r2SCAN run on Ni₄S in P4̄2₁c finished: permittivity at 633 nm (ε1) = 5.2, permittivity at 633 nm (ε2) = 19
r2SCAN run on Cu₄RhLa in Cmmm finished: colour CIELAB (L*) = 84, colour CIELAB (a*) = -1, colour CIELAB (b*) = 4, colour CIELAB (C*) = 4